crystal; symmetry; functional; remark; result
Lu2Mn2O5; P-3m1; r²SCAN+U; -; calculated band gap 1.80 eV
Zr3CoZn; Cmc21; DFT (r2SCAN); the magnetic order is undecided; "largest atomic moment 0.98 μB; magnetisation 0.00 T; size of the spin polarisation at Fermi level 0.00 %; lead of parallel spins over the best other order -2 meV per magnetic atom"
Mn2Zn3Sb4; P-3m1; r²SCAN+rVV10; -; volume 21.6 Å³ per atom
K2Ba4Hf4RuOsO18; P2/m; DFT (r2SCAN); -; "gain of a spin spiral over the lowest collinear order 4.5 meV per magnetic atom; twist of the spin spiral 186 ° per nm; period of the spin spiral 19 Å; angle from collinear of the spiral's nearest spins that turn 72 °"
Sr2RuIO6; P-1; DFT (r2SCAN); -; volume 16.0 Å³ per atom
Cu5InSe4; P3m1; r²SCAN+rVV10; -; "density 6.34 g/cm³; energy above competing phases 59 meV/atom; cohesive energy 3.66 eV/atom; states at Fermi level 0.09 per eV per atom"
LaCo2AlO5; P63/mmc; r²SCAN+U; -; "largest atomic moment 2.51 μB; magnetisation 0.00 T"
LiReO4; F-43m; hybrid DFT (HSE06); -; calculated band gap 6.03 eV